compound, method, remark, result, experiment
6H-SiC(0001) covered by ScGe, r2SCAN meta-GGA, -, specific interfacial energy 1.73 J/m2, -
CdTe(001) covered by ScAs, r2SCAN with HSE06 band edges, this method failed a lab check: a barrier's change between two contacts on one III–V crystal; this method failed a lab check: a barrier's change between two nitrides or other such compounds on Si or Ge, n-type barrier height 1.00 eV; p-type barrier height 0.25 eV, -
"a-HfSiO4–crystalline Hf3TaN4 interface, interfacial oxygen 4.5 nm⁻²", r2SCAN meta-GGA, a learned potential made the glass; this method failed its lab check, effective metal work function 4.315 eV, -
"Fm-3m MgO(100)/F-43m GaAs(100), coincidence cell 2", r2SCAN+rVV10, this method missed its lab check, E_c(film) - E_c(substrate) 2.51 eV, "the interface of MgO with GaAs: conduction band offset = 2.2 eV (in size, (001) face, MgO on GaAs(001), photoemission)"